When beta-CrAsO4 is calculated with r2SCAN+U and HSE06, the static relative permittivity is 8.8.
When orthorhombic-II HfO2 is calculated with DFT (r2SCAN), the electron–LO-phonon coupling constant αe is 2.08, the e⁻ polaron binding energy is 152 meV, the polaron mass for electrons is 1.4 m_0, the Fröhlich α (holes) is 3.03, the polaron binding energy for holes is 224 meV and the mean energy of the longitudinal polar phonons is 71 meV.
When ZnMnInS4 (Imma) (calculated at 300 K) is calculated with DFT (r2SCAN), the cutoff frequency for 50% of the phonon heat transport in 100 nm grains is 54 1/cm and the cutoff frequency for 90% of the phonon heat transport in 100 nm grains is 166 1/cm.
We ran r2SCAN + SOC on LaYO2 (R-3m) (remark: The undoped crystal's own electrons and holes change the coefficient by 10 μV/K or more up to 10²⁰ per cm³ at 300 K, up to 10²¹ at 600 K and up to 10²¹ at 900 K, and the second set's often at heavier doping and lower temperature too. Those values, of which some even have their sign reversed, hang on the overlap, and on giving electrons and holes the same relaxation time. r2SCAN can close a real gap. HSE06 gives these bands no gap) and found that its intrinsic carrier density at 300 K is 1.7e+20 cm^-3, its intrinsic carrier density at 600 K is 3e+20 cm^-3 and its intrinsic carrier density at 900 K is 4.7e+20 cm^-3.
When Bi2GeTe4 (R-3m) is calculated with r2SCAN+rVV10, the average frequency weighted by the Bi partial VDOS is 69 1/cm, the average frequency weighted by the Ge partial VDOS is 86 1/cm and the average frequency weighted by the Te partial VDOS is 91 1/cm.
We ran DFT (r2SCAN) on La2Cu2O2SeS (P4mm) and found that its single-axis rms displacement u_rms (La, 298 K) is 0.075 angstrom, its single-axis rms displacement u_rms (Cu, 298 K) is 0.147 angstrom, its single-axis rms displacement u_rms (O, 298 K) is 0.084 angstrom, its single-axis rms displacement u_rms (Se, 298 K) is 0.096 angstrom and its single-axis rms displacement u_rms (S, 298 K) is 0.101 angstrom.
When Cu3TaTe3Se (R3m) is calculated with r2SCAN+rVV10, the E_hull is 2 meV per atom, the cohesive energy is 4.23 eV per atom, the density is 6.96 g/cm³ and the ΔHf (incl. SOC) is -0.356 eV per atom.
When CdIn2GeN4 (I-42m) is calculated with DFT (r2SCAN), the calculated band gap Eg is 0.45 eV.